| formula | space group | case | theory | result |
|---|---|---|---|---|
| TiTa2IrCo8 | Cm | -1% biaxial strain in the (001) plane | GGA-PBE | longest Ta–X distance (X = first-shell neighbor) 2.657 Å; strain perpendicular to the (001) plane 0.541 % |
| Al2 Pt1 Ta1 | Pmc2_1 | -1% uniaxial strain along [001] | GGA-PBEsol | longest Ta–X distance (X = first-shell neighbor) 2.917 Å; mean transverse normal strain 0.349 % |
| Hf1 N6 Ta3 Zr2 | Pmm2 | - | GGA-PBE | longest Ta–X distance (X = first-shell neighbor) 2.285 Å |
| Ta2W3 | Fmmm | +2% uniaxial strain along [100] | GGA-PBEsol | longest Ta–X distance (X = first-shell neighbor) 3.267 Å; mean transverse normal strain -0.667 % |